DFT results

When HgAg₂Sr in Cmcm is calculated with RPBE (remark: doubtful: it includes the strain energy of another functional's geometry), the formation enthalpy is -0.4 eV/atom.
When WIn₃ in Fm3̄m is calculated with GGA-PBE, the formation enthalpy is 0.9 eV/atom.
When ordered In₀.₆Ga₀.₄P₀.₄As₀.₆ in R3m is calculated with GGA-PBEsol, the formation enthalpy is -0.2 eV/atom.
When a two-dimensional crystal of BiSbTe₃ in C2/m (thickness 1 layer) is calculated with PBE+D3(BJ), the formation enthalpy is -0.1 eV/atom.
When NiPdCoRuSi₈ in Cm is calculated with WC (remark: doubtful: it includes the strain energy of another functional's geometry), the formation enthalpy is -0.4 eV/atom.
We ran rVV10 on a two-dimensional crystal of PbGeBr₂I₂ in P2/m (thickness 1 layer) and found that its formation enthalpy is -0.8 eV/atom.
We ran revTPSS on NiFe₃O₄ in Pm3̄m (remark: doubtful: it includes the strain energy of another functional's geometry) and found that its formation enthalpy is -0.8 eV/atom.
When ordered Hf₀.₅Ti₀.₅GeSi in C2 is calculated with RPBE (remark: doubtful: it includes the strain energy of another functional's geometry), the formation enthalpy is -0.4 eV/atom.